Computed values

Compound, Space group, System, Method, Remark, Result
Gd3Ga5O12, Ia-3d, interstitial Br, DFT-r2SCAN, -, volume that one added Br atom takes up 30.8 Å³; change of the cell's net moment with one Br atom added 1 μB
Ir1 Si64, R-3m, Br(i) center, DFT-r2SCAN, -, volume that one added Br atom takes up 24.6 Å³; change of the cell's net moment with one Br atom added 0.00 μB
N1 O2 Zr5, C2/c, Br(i) center, DFT-r2SCAN, -, volume that one added Br atom takes up 25.0 Å³; change of the cell's net moment with one Br atom added 0.00 μB
Gd1 O2 Y1, P63/mmc, Br(i) center, DFT-r2SCAN, with one O atom pushed out of its site, volume that one added Br atom takes up 27.7 Å³